DFT results

BEEF-vdW (VASP, free layers: 2, k points: 18, layers: 4) run on oxygen on a monolayer of Pd on Rh on Ru(0001) finished: E_ads(O) at 1/4 ML = -0.66 eV, ΔWF at 1/4 ML coverage = 0.81 eV
HSE06 (CP2K, on relaxed structures, arrangements: 3, mesh: 1) run on Si migration along the O–Ir–O path (Ir replacing Si⁴⁺) at the Si(110)/SiO₂ interface (model D, around site 29, Si–O–Si angles of 158° and 144°) finished: energy change ΔE of the diffusion jump = -0.970 eV
r2SCAN (VASP, unrelaxed) run on sample 17 of the contact of amorphous Ti₀.₅₀Si₀.₅₀ on silicon with Si replaced by P at plane 5, site 1 (4 Si neighbours) finished: bulk-to-site segregation energy = -0.24 eV, electron barrier height shift = -0.962 eV
CCSD(T) at the basis limit run on GeH(NH₂) + H₃Si–SiH₃ insertion reaction finished: E(TS) − E(separated reactants) for insertion = 68.61 kJ/mol, reaction energy ΔE = -92.69 kJ/mol, singlet–triplet separation of the inserting reagent = 192.41 kJ/mol
r2SCAN (VASP, free layers: 3, k points: 12, layers: 7) run on oxygen on Ir(111) at +1.3% strain finished: E_ads(O) at 1/4 ML = -1.80 eV, ΔWF at 1/4 ML coverage = 0.19 eV
r2SCAN (our DFT code, unrelaxed, k points: 4, spin orbit: False) run on substitutional Sb on Si site 1 (3 Ti and 3 Si neighbors) in layer 1 of the a-Ti₀.₅₀Si₀.₅₀/Si interface (sample 11) finished: bulk-to-site segregation energy = -1.26 eV, electron barrier height shift = -0.04 eV
HSE06 (our DFT code, free layers: 2, layers: 4) run on oxygen adsorbed on a Pt bilayer on Pd(111) at a strain of +4% finished: differential adsorption energy of oxygen on going from 1/2 to 1 monolayer = 0.17 eV
r2SCAN (CP2K, on a learned potential's structure, mesh ang: 28, transmission mesh ang: 130) run on Σ17(410) GB of Cu with C inserted in cavity 1 finished: specific resistance = 0.485 fΩ m²
r2SCAN (our DFT code, on a learned potential's structure, transmission mesh ang: 130) run on Mo Σ3(112) grain boundary with a vacancy at the loose site (2-fold supercell) finished: specific resistance = 0.91 fΩ m²
a tunnelling model on r2SCAN (VASP, relaxed) run on P for Ge in the film (site 6, with 7 Ti, 1 Ge and 1 Si as neighbours) at a contact of amorphous Ti0.50(Si,Ge)0.50 on Si0.5Ge0.5, sample 4 finished: base-10 logarithm of the contact resistivity in Ω·cm² = -8.93
HSE06 (VASP, unrelaxed, k points: 2) run on substitutional P on Si site 3 (2 Ni and 2 Si neighbors) in layer 1 of the a-Ni₀.₅₀Si₀.₅₀/Si interface (sample 2) finished: bulk-to-site segregation energy = -0.66 eV, electron barrier height shift = -0.300 eV
PET-MAD (a learned potential) run on Σ27(115) grain boundary in Cu with O in hole 1 and C in hole 3 and S for its roomy atom finished: grain boundary segregation energy per defect = -0.36 eV, excess volume = 1.90 Å
r2SCAN run on a-Ti₀.₅₀(Si,Ge)0.50/Si₀.₅Ge₀.₅ (contact sample 4, dopant: B on Ge, plane 5, site 3, NN: 1 Ge, 3 Si) finished: change in volume relative to the undoped structure = -14.7 Å³, E_res after dopant removal = 0.0010 eV, magnitude of the residual volume change after removing the dopant = 0.64 Å³
r2SCAN (our DFT code, on a learned potential's structure, transmission mesh ang: 130) run on (101̄1) grain boundary in ruthenium with carbon occupying interstitial position 1 finished: specific resistance = 0.621 fΩ m²
r2SCAN (VASP, relaxed) run on sample 3 of the contact of amorphous Ni₀.₅₀Si₀.₅₀ on silicon with Si replaced by As at plane 2, site 1 (4 Si neighbours) finished: bulk-to-site segregation energy = -0.91 eV, electron barrier height shift = -0.547 eV, change in volume relative to the undoped structure = 2.15 Å³
LDA (VASP, on a learned potential's structure, mesh ang: 32) run on Σ = 5 (210) boundary in rhodium containing boron in interstitial void 1 finished: grain boundary segregation energy per defect = -1.39 eV, grain boundary formation energy = 0.3 J m⁻²
the mean of r2SCAN and BEEF-vdW run on O adsorbed on monolayer W on Pt(111) under +3% strain finished: E_ads(O) at 1/4 ML = -4.38 eV, ν⊥(O) at 1/4 ML = 504 1/cm, ΔE_swap of the top two layers with O adsorbed = 0.85 eV per atom
r2SCAN (VASP, relaxed, k points: 4, spin orbit: False) run on sample 3 of the contact of amorphous Mo₀.₃₃Si₀.₆₇ on silicon with Si replaced by Sn at plane 3, site 1 (4 Si neighbours) finished: bulk-to-site segregation energy = 0.18 eV, electron barrier height shift = -0.102 eV, change in volume relative to the undoped structure = 6.38 Å³
r2SCAN (our DFT code, on a learned potential's structure, mesh ang: 32) run on Σ9(221) rhodium bicrystal with sulfur occupying grain-boundary interstice 1 finished: grain boundary segregation energy per defect = -1.13 eV, grain boundary formation energy = 0.35 J m⁻²
r2SCAN (VASP, on a learned potential's structure, cutoff ev: 750, spin orbit: False) run on Mg migration along the O–Sn–O path (Sn substituting for Si⁴⁺) at the Si(110)/SiO₂ interface (model A, around site 20, Si–O–Si angles of 139° and 135°) finished: defect formation energy relative to the atom in c-Si = -5.72 eV
r2SCAN (VASP) run on oxygen on Ti(0001), after 1000 L of O2 at 250 K finished: adsorption energy of the last O atoms added = -4.74 eV, average O adsorption energy = -5.74 eV
r2SCAN run on Cu Σ11(113) grain boundary with S at interstitial site 2 and O substituted at the tight site (2-fold supercell) finished: grain boundary segregation energy per defect = -0.32 eV, grain boundary formation energy = -0.13 J m⁻², excess volume = 1.31 Å, specific resistance = 1.586 fΩ m²
the mean of r2SCAN and BEEF-vdW run on O* on +7.5%-strained Cu_ML/Ag/Cu(111) (remark: a layer is far from its own lattice) finished: E_ads(O) at 1/4 ML = -2.04 eV, energy of adsorption of additional oxygen from 1/4 up to 1/2 monolayer coverage = -1.02 eV, ΔE_swap of the top two layers with O adsorbed = 0.64 eV per atom
the mean of r2SCAN and BEEF-vdW run on O₂ on (0001)-oriented hafnium with an oxygen adlayer of 1/2 monolayer finished: barrier to O₂ dissociation = 0.00 eV, E_ads(O₂, dissociative) = -11.06 eV, surface work function φ prior to O₂ adsorption = 4.23 eV
r2SCAN (VASP, relaxed) run on S substituting for Si in plane 1 (site 3, 2 Ti, 2 Ge and 1 Si neighbors) of the amorphous Ti₀.₅₀(Si,Ge)0.50/Si₀.₅Ge₀.₅ interface (wide sample 3) finished: bulk-to-site segregation energy = -2.68 eV, electron barrier height shift = -0.023 eV, change in volume relative to the undoped structure = 4.00 Å³
r2SCAN run on a Σ9(221) grain boundary in Co with its roomy atom taken out finished: excess volume = 0.211 Å, specific resistance = 0.614 fΩ m²
r2SCAN (VASP, on a learned potential's structure, cutoff ev: 450, mesh ang: 32, semicore: True) run on (112̄3) grain boundary in ruthenium with sulfur occupying interstitial position 2 finished: grain boundary segregation energy per defect = -2.33 eV
r2SCAN (our DFT code, on a learned potential's structure, coarse mesh, cutoff ev: 700) run on Σ13(510) copper grain boundary containing a monovacancy at the compressed site, O substituted at the spacious site and one C atom in interstitial void 1 finished: grain boundary segregation energy per defect = -0.86 eV
a tunnelling model on HSE06 with spin–orbit coupling run on C replacing Ge on the amorphous side of the Ti₀.₅₀(Si,Ge)0.50/Si₀.₅Ge₀.₅ contact (site 24 of wide sample 6, 7-fold Ti coordination) finished: base-10 logarithm of the contact resistivity in Ω·cm² = -8.67
RPA (GPAW, k points: 12) run on O adsorbed on monolayer Os on Ag(111) under -3% strain finished: E_ads(O) at 1/4 ML = -3.36 eV
the mean of r2SCAN and BEEF-vdW run on O adsorbed on monolayer Pt on Rh(111) under +3% strain finished: E_ads(O) at 1/4 ML = -0.81 eV, ν⊥(O) at 1/4 ML = 436 1/cm, ΔE_swap of the top two layers with O adsorbed = -0.33 eV per atom
HSE06 run on As diffusion via the Si³⁺-NH-Si³⁺ path, with NH on the O site, at the Si(110)/SiO₂ interface (model G, across site 4, ∠Si-O-Si = 125°) finished: defect formation energy relative to the atom in c-Si = 5.10 eV